* Mn2NiGaN [No. 123]: HSE06 largest spin moment on one atom 3.452 μB
* antifluorite K2ReCl6 [No. 225], uniaxial strain ∥ [001]: +3%: MS2 (remark: not the ground state) largest spin moment on one atom 2.244 μB [experiment: unstrained K2ReCl6 (Fm-3m): ordered moment 2.6 μB (for Re, neutron diffraction)]